Formula; Space group; Case; Functional; Remark; ²⁹Si a_iso [MHz]; Anisotropic HF interaction constant b for ²⁹Si (defined by A∥ = a + 2b) [MHz]
4H-silicon carbide; -; P_Si–C_Si, 4H polytype, charge 0, spin 1/2, on the quasi-cubic site of Si and the quasi-cubic site of Si, about C1 symmetry, nucleus: Si with 4 C at 1.88 to 1.89 Å, 2.67 Å from the atom with the most spin; DD-PBE0 on HSE06 geometries; "this charge is never the stable one; the isotropic part lacks core polarization"; -64.6; -3.19
β-Si3N4; P63/m; Tc on Si's site, charge 0, spin 1/2, about Cs symmetry, nucleus: Si with 4 N at 1.71 to 1.75 Å, 3.01 Å from the atom with the most spin, mean of 2 alike; PBEsol on HSE06 geometries; the isotropic part lacks core polarization; 0.48; -0.75
diamond cubic silicon; Fd-3m; Te_Si–Al_Si, charge 0, spin 1/2, about C3v symmetry, nucleus: Si with 3 Si at 2.34 Å and 1 Te at 2.62 Å, with the most spin, mean of 3 alike; PBEsol on HSE06 geometries; "the cell is far too small for this state; the isotropic part lacks core polarization"; -7.57; -6.94
zinc-blende Si0.5Ge0.5; -; W_i, an ordered alloy, charge +1, spin 1/2, about C3v symmetry, nucleus: Si with 4 Ge at 2.40 to 2.43 Å and 1 W at 2.52 Å, 2.52 Å from the atom with the most spin; PBEsol on HSE06 geometries; "sensitive to the k-mesh; rough, as it's sensitive to the k-mesh; the isotropic part lacks core polarization"; 8.50; -0.68
low quartz (silicon dioxide); -; Hg_Si, charge -1, spin 1/2, about C2 symmetry, nucleus: Si with 4 O at 1.59 to 1.63 Å, 3.21 Å from the atom with the most spin, mean of 2 alike; r2SCAN on HSE06 geometries; the isotropic part lacks core polarization; 7.29; -0.65